Computed values

At the DFT (r2SCAN) level, In8As7Sb (R3) (+3% uniaxial strain along [11-20]) shows a calculated bandgap energy of 0.00 eV. At the MVS level, SrGe5Te6 (C2/m) shows a calculated bandgap energy of 0.97 eV. According to hybrid DFT (HSE06), BaCuGa3 (I4mm) has a calculated bandgap energy of 0.00 eV. According to DFT-PBEsol, Ca3Y (Cmmm) (at 6 GPa) has a calculated bandgap energy of 0.00 eV. According to PBEsol+D3(BJ), In2GaAlAs4 (P3m1) (on the lattice of In2GaAlP4) has a calculated bandgap energy of 0.34 eV. At the WC level, LaYAl2O6 (Imm2) (at 12 GPa) shows a calculated bandgap energy of 4.02 eV. According to BLYP, ScAl2Ga2N5 (I-4m2) has a calculated bandgap energy of 2.73 eV. According to GW (G0W0@HSE06), CsNa2TaSe3O (Cm) (at 2 GPa) has a calculated bandgap energy of 4.69 eV. According to DFT (LDA), CaNb2S6 (C2/m) (-3% uniaxial strain along [100], other dimensions held) has a calculated bandgap energy of 0.78 eV. At the hybrid DFT (HSE06) level, CrAsSiO (Pmmn) (spins up-down-up-down) shows a calculated bandgap energy of 0.00 eV. According to DFT-PBEsol, LaY2O4 (Cmcm) (+0.75% biaxial strain in the (001) plane) has a calculated bandgap energy of 0.00 eV. At the hybrid DFT (HSE06) level, TaNb3Fe8 (R3m) (spins ferromagnetic) shows a calculated bandgap energy of 0.00 eV.